Computed values

r2SCAN ΔSCF on r2SCAN+rVV10 geometries run on α-cristobalite SiO2(101) surface with 4.9 single silanol groups per nm², S atom (in C7H12HfNS; bonded to H and Hf; accepting an H bond from O, donating an H bond to O) of the adsorbed product of the step O-Hf(C5H5)(NMe2)2* + H2S → O-Hf(C5H5)(NMe2)(SH)* + HNMe2 (earlier: HfCp(NMe2)3 binds at O-H and loses NMe2 as HNMe2), adsorbed at a surface density of 0.61 × 10¹⁴ per cm² (remark: its lab check passed, but had no case like this; the product may have lower forms) finished: core-level S 2p3/2 binding energy (from the vacuum level of the adsorbate-free surface, calibrated to one measured line) = 167.86 eV
PBEsol ΔSCF on r2SCAN+rVV10 geometries run on ZrO2(-111) (monoclinic, clean surface), S atom (bonded to H and C, and to Zr of the surface; donating an H bond to O) of intact adsorbed EtSH, adsorbed at a surface density of 0.75 × 10¹⁴ per cm² (remark: its lab check passed, but had no case like this) finished: core-level S 2p3/2 binding energy (from the vacuum level of the adsorbate-free surface, calibrated to one measured line) = 168.31 eV